Calculated properties

Ba<sub>2</sub>TiSnO<sub>6</sub> (space group P4/mmm, No. 123), uniaxial ε_[100] = +3%, ε<sub>⊥</sub> = 0 | PET-OMAD-S+D3(BJ) (machine-learned potential) | strain-induced change in total energy 10.79 meV atom⁻¹ | axial stress under uniaxial loading (tensile positive) 8.556 GPa
Sn<sub>2</sub>SeCTe<sub>5</sub> (space group P3m1, No. 156) | rVV10 (remark: doubtful: the result may have an error that comes from the set-up or the analysis) | mean radius of the first coordination shell around the tin site 3.172 Å
YScInN3 (space group P3m1) | DFT (r2SCAN) | mean atomic volume 12.9 Å³/atom
HfTiO<sub>4</sub> (space group P2<sub>1</sub>, No. 4), biaxially strained by -2.25% in the (001) plane | r²SCAN+rVV10 | calculated bandgap 3.01 eV; vs experimental value: HfTiO4 (orthorhombic, Pbcn): optical gap 3.42 eV (film, annealed, indirect allowed transition, XPS Hf:Ti 0.38:0.62, optical absorption)